Simulation summary

Within PBEsol on r2SCAN+rVV10 geometries, a free-standing (001) film of 6 cation layers cut from polar orthorhombic (Pca21) Hf0.5Zr0.5O2 (polar axis c, Hf and Zr in alternate planes, with 1 × (Cl⁻ added on the positive face and H⁺ added on the negative face) per 26 Å² cell) (remark: not checked against measurements) is found to have a surface energy per unit area (mean of both faces, relative to the crystal and free HCl at 0 K) of 1.11 J/m², a ΔE vs. bulk m-phase (P21/c) and free HCl at 0 K of 360.5 meV per cation and a parent bulk phase energy with the monoclinic (P21/c) bulk set to zero of 55.8 meV per cation.

an unsupported 8-cation-layer HfO2 (110) slab cleaved from the tetragonal P42/nmc phase (each surface loses 2 O per 26 Å² cell and gains 2 F per O lost, hkl referred to a 3.6 × 3.6 × 5.2 Å cell) was studied in one-shot HSE06 on r2SCAN+rVV10 orbitals and geometries (remark: not checked against measurements; it may have no barrier to the lower form; only metastable), where its surface energy per unit area (mean of both faces, relative to the crystal and free HF and H2O at 0 K) equals -1.49 J/m², its relative energy (references: monoclinic P21/c bulk, free HF and free H2O, 0 K) equals -146.8 meV per cation, its E(products) − E(reactants) per O replaced by 2 F when the clean slab reacts with HF and liberates H2O equals -2.603 eV and its ionization energy shift with respect to the bare film (referenced to the bulk band edge, average of both faces) equals -0.04 eV.

a substrate-free ZrO2 film with a thickness of 6 cation layers, cut parallel to the (100) plane of the polar Pca21 crystal (polar c axis, 2 O replaced with F (2 F per O) on each face of a 26 Å² surface cell) was studied in r2SCAN+rVV10 (remark: not checked against measurements), where its surface energy per unit area (mean of both faces, relative to the crystal and free HF and H2O at 0 K) equals -1.10 J/m², its relative energy (references: monoclinic P21/c bulk, free HF and free H2O, 0 K) equals -259.3 meV per cation, its parent bulk phase energy with the monoclinic (P21/c) bulk set to zero equals 34.8 meV per cation, its E(products) − E(reactants) per O replaced by 2 F when the clean slab reacts with HF and liberates H2O equals -2.301 eV, its absolute value of the vacuum-level discontinuity across the film equals 0.00 eV and its ionization energy shift with respect to the bare film (referenced to the bulk band edge, average of both faces) equals 1.59 eV.